cubic Sr₂MgReO₆ (Fm3̄m) | GGA-PBE | lattice parameter a 7.957 Å | D_calc 6.351 g/cm3 | ⟨d_NN⟩ 2.115 Å
cubic Li (Fm3̄m), +2% biaxial strain parallel to (111) | PW91 | average DOS within approximately ±0.2 eV of the Fermi level 0.498 states/eV per atom | ⟨v_F⟩ 8.020 10⁵ m/s | strain energy per atom 1.714 meV per atom | mean in-plane stress (negative in compression) 0.621 GPa
tetragonal Pb₂AlNbO₆ (P4/mmm), +3.6% biaxial strain parallel to (110) | GGA-PBEsol | lattice parameter a 3.968 Å | c-axis lattice parameter 8.081 Å | D_calc 8.242 g/cm3 | ⟨d_NN⟩ 2.121 Å | smallest first-neighbour distance of aluminum 1.984 Å | first-shell Al bond distance (max.) 2.017 Å
Ge-II | PET-OMAD-S (machine-learned potential) | bulk modulus 77 GPa [experiment: Ge (Fd-3m): bulk modulus 77.8 GPa (single crystal, 298 K, from single-crystal stiffnesses)]
GaAlB2N4 (P3m1) | rev-vdW-DF2 | enthalpy of formation -0.38 eV per atom
4H-SiC (P6₃mc), relaxed from P63mc polymorph 1 | revTPSS (remark: doubtful: it includes the strain energy of another functional's geometry) | enthalpy of formation -0.37 eV per atom [experiment: formation enthalpy -0.345 eV/atom (4H)]
monoclinic WVSe₄ (P2₁/c), spin-polarized, FM | GGA-PBEsol | lattice parameter a 6.583 Å | b 5.475 Å | c-axis lattice parameter 7.073 Å | D_calc 8.105 g/cm3 | ⟨d_NN⟩ 2.469 Å | cell angle beta (conventional cell) 117.7 °
Ba3Co2Ge4O14 (C2) | PBE+U | mean atomic volume 14.7 Å³/atom